InGaZnO4 in the amorphous phase, O atom (neighbours Ga at 1.88 Å (which has 4 O), Zn at 2.06 Å (6 O), Ga at 2.15 Å (5 O), In at 2.18 Å (5 O)), defect-free, quenched sample 7, 1 eV broadening, energy scale calibrated to ZnO's measured peak by r2SCAN with half a core hole (remark: not checked against measurements; a learned potential made the glass) => X-ray absorption cross-section σ at O K-edge peak 1 of 5 1.12 Mb, oxygen K-edge photoabsorption cross section at peak 2 of 5 0.84 Mb, O K-edge XAS peak height (absolute cross section, 3rd of 5 peaks) 0.82 Mb, σ_abs at the 4th of 5 O K-edge maxima 0.79 Mb, σ_abs at the 5th of 5 O K-edge maxima 0.41 Mb
gaseous BiI, name: bismuth monoiodide by r2SCAN-D4//ωB97X-D3(BJ) (remark: not checked against measurements; a ground state's spin is unsure) => adiabatic electron affinity EA_ad 1.68 eV